crystal; system; theory; remark; segregation energy, E(Si at this site) − E(Si at slab center) [eV per Si]
a free-standing (101) film of 6 cation layers cut from tetragonal (P42/nmc) Hf0.5Zr0.5O2; indexed on a 3.6 × 3.6 × 5.2 Å cell, Hf and Zr in alternate planes, bare, doped with 1 Si for Hf per 45 Å² cell, dopants in the outermost cation layer; one-shot HSE06 on r2SCAN+rVV10 orbitals and geometries; "the same calculation in r2SCAN+rVV10 missed its lab check; the doped film is only metastable"; -0.487